formula	space group	case	functional	calculated energy gap [eV]
ScSbS2Te	-	sheet	DFT-LDA	1.33
Au5Bi intermetallic	R32	-	GGA-PBE	0.00
magnesium zinc oxide Mg2ZnO3	P-3m1	(10-10) surface plane, 10.4 Å thin film	HSE	1.19
(10-10)-oriented Mg3SSe2 surface	P-3m1	13.1 Å thin film	GGA-PBEsol	0.70